Computed values

With r²SCANh, we obtain for Mg8Cd4Zn3BeS16 (I-4m2) a calculated electronic band gap Eg with SOC included of 3.61 eV, a D_calc of 3.21 g/cc and a decomposition energy (negative if stable) of 31 meV atom⁻¹. With HSE06, we obtain for PoSe47Si24 (No. 1) a calculated electronic band gap Eg with SOC included of 2.06 eV. With HSE06, we obtain for Ba12La8Nb8O60SnTi7 (No. 156) a calculated electronic band gap Eg with SOC included of 4.11 eV. With r²SCANh, we obtain for Bi3La12O28Ta (No. 12) a calculated electronic band gap Eg with SOC included of 3.01 eV, a D_calc of 7.03 g/cc and a decomposition energy (negative if stable) of 2 meV atom⁻¹. With HSEsol, we obtain for Br24CdCs16Hg7I8 (No. 8) a calculated electronic band gap Eg with SOC included of 3.39 eV, a D_calc of 4.57 g/cc and a decomposition energy (negative if stable) of 6 meV atom⁻¹. Calculations on Ag16B8BiGa7S32 (No. 82) with r²SCANh yield a calculated electronic band gap Eg with SOC included of 1.85 eV, a D_calc of 4.80 g/cc and a decomposition energy (negative if stable) of 41 meV atom⁻¹. Calculations on Mg15HgGe8Si8N32 (P1) with r²SCANh yield a calculated electronic band gap Eg with SOC included of 3.52 eV, a D_calc of 4.24 g/cc and a decomposition energy (negative if stable) of 84 meV atom⁻¹. With HSE06, we obtain for LaNb3O9 (No. 12) a calculated electronic band gap Eg with SOC included of 3.24 eV. In experiments on LaNb3O9 (perovskite), the band gap is 3.22 eV. Calculations on Sr7CaTa16O48 (Cm) with r²SCANh yield a calculated electronic band gap Eg with SOC included of 4.74 eV, a D_calc of 7.65 g/cc and a decomposition energy (negative if stable) of 2 meV atom⁻¹. Calculations on As31Be8Cd8PSi16 (No. 1) with r²SCANh yield a calculated electronic band gap Eg with SOC included of 1.84 eV, a D_calc of 4.63 g/cc and a decomposition energy (negative if stable) of 46 meV atom⁻¹. With r²SCANh, we obtain for As8B15InP8 (No. 5) a calculated electronic band gap Eg with SOC included of 1.22 eV, a D_calc of 4.38 g/cc and a decomposition energy (negative if stable) of 144 meV atom⁻¹. With r²SCANh, we obtain for Cu16S32Si8SnZn7 (No. 8) a calculated electronic band gap Eg with SOC included of 2.41 eV, a D_calc of 4.04 g/cc and a decomposition energy (negative if stable) of 18 meV atom⁻¹.